Simulation summary

r²SCAN+U gives rhombohedral Ba₃Fe(BO₃)₃ (space group #148) a rigidity modulus of 44.9 GPa, an elastic modulus of 116 GPa, a ν of 0.29, a ρ_calc of 5.02 g/cm3, an incompressibility K of 91.1 GPa and an elastic anisotropy index Aᵁ of 0.41. DFT-r2SCAN predicts that monoclinic RhV₂Se₄ (space group #12) has a rigidity modulus of 46.5 GPa, an elastic modulus of 117 GPa, a ν of 0.25, a ρ_calc of 6.60 g/cm3, an incompressibility K of 79.0 GPa and an elastic anisotropy index Aᵁ of 0.29. DFT-r2SCAN gives orthorhombic Gd₃AcV₄O₁₆ (space group #21) a mean atoms-in-molecules (AIM) basin volume for Gd of 14.2 Å^3, a mean atoms-in-molecules (AIM) basin volume for Ac of 20.1 Å^3, a mean atoms-in-molecules (AIM) basin volume for V of 7.5 Å^3 and a mean atoms-in-molecules (AIM) basin volume for O of 15.8 Å^3. DFT-r2SCAN gives monoclinic CsAl₂P₅O₁₆ (space group #7) a volume per atom of 13.2 Å^3/atom. r²SCAN+U predicts that orthorhombic MgCrO₃ (space group #62) has an electron effective mass for density of states calculations of 5.4 m_e, a 300 K effective density of conduction-band states NC of 3.1e+20 cm⁻³, an E(next same-spin CB) − E(lowest CB) of 0.00 eV, an energy of the opposite-spin conduction band minimum above the CBM of 1.43 eV, a hole effective mass mh* of 3.3 m_e and a valence band DOS mass of 9.3 m_e. DFT-r2SCAN predicts that monoclinic Ba₂NdAlO₅ (space group #4) has a second-order elastic constant C44 of 25.3 GPa, a second-order elastic constant C55 of 47.5 GPa, a second-order elastic constant C66 of 51.2 GPa, a second-order elastic constant C15 of -11.3 GPa, a second-order elastic constant C25 of -14.1 GPa and a second-order elastic constant C35 of -3.2 GPa. r²SCAN+rVV10 predicts that CaYCuTe3 (space group P21/m) has an energy offset between the first and second valence bands of 0.16 eV. r²SCAN+rVV10 shifted to the HSE06 gap predicts that trigonal AsTeBr (space group #156) has a refractive index in the long-wavelength limit of 3.64, an optical permittivity ε_opt of 13.3, a refractive index at a wavelength of 589 nm of 4.76, a long-wavelength birefringence of 0.409, a birefringence at a wavelength of 589 nm of 1.292 and a lowest photon energy with direct absorption coefficient α_dir ≥ 1 μm⁻¹ of 1.56 eV. DFT-r2SCAN predicts that Heusler LiAg₂Sn (space group #225) has a small-sphere absorption in water over the 400–700 nm range of 18 μm²/μm³ and a small-sphere absorption in water over the 700–1350 nm range of 7.6 μm²/μm³. DFT-r2SCAN predicts that orthorhombic Ti₆C₄Sb (space group #63) has a 450 nm reflectance of 47 %, a 550 nm reflectance of 46 %, a 633 nm reflectance of 47 % and a 650 nm reflectance of 47 %. DFT-r2SCAN predicts that Na3ScF7 (space group Cm) has a ⟨q_Bader⟩(Na) of 0.91 e, a ⟨q_Bader⟩(Sc) of 2.24 e and a ⟨q_Bader⟩(F) of -0.71 e. r²SCAN+rVV10 predicts that triclinic Ba₂LuAlSe₅ (space group #2) has a calculated band gap of 2.05 eV. r²SCAN+rVV10 predicts that triclinic NaAuH₃ (space group #2) has an energy offset between the first and second valence bands of 0.36 eV. DFT-r2SCAN predicts that monoclinic Y₄AlGe₄ (space group #12) has an unscreened intraband plasma energy of 2.91 eV, a minimum Drude plasma frequency over polarization directions of 2.52 eV, a lowest bulk plasmon energy of 15.20 eV, a fraction of incident sunlight absorbed by an opaque specimen of 50 %, a visible light transmittance of a 10 nm film of 23 % and a hyperbolic spectral bandwidth Δ(ħω) of 0.00 eV. r²SCAN+rVV10 predicts that monoclinic Cs₂PaUSe₄ (space group #10) has a heat of formation of -1.59 eV per atom. DFT-r2SCAN predicts that orthorhombic Zr₂Rh (space group #63) has an orbital-resolved DOS at EF for Zr 4d (eV⁻¹ per Zr atom) of 0.81 and an orbital-resolved DOS at EF for Rh 4d (eV⁻¹ per Rh atom) of 0.37.